Calculated properties

r2SCAN+rVV10 predicts that the etch step (*O)3SiCl + HF(g) + HF(g) → (*O)2SiClF + *OH + HF(g) (HF breaking the Si-O back bond, with a second HF as the proton's relay) on α-cristobalite SiO2(101) with a surface Cl concentration of 4.9 × 10¹⁴ atoms/cm² (A_cell = 1.63 nm²) has a length of the new Si-F bond in the product of 1.59 Å and a length of the new O-H bond in the product of 0.96 Å.
optB88-vdW//rev-vdW-DF2 gives CH3OH* → CH3* + OH* on N(CH3)2-precovered Mo(110) (4.5 N(CH3)2/nm²) (slab cell with a surface area of 1.12 nm²) (remark: the same calculation in rev-vdW-DF2 missed its lab check on clean surfaces' barriers; the layer rearranges into a higher form than its reference, and a lower one may exist; only an estimate, as no saddle converged; it binds differently on the clean surface) an energy of the transition state less that on the clean surface, both relative to the gas of 0.28 eV.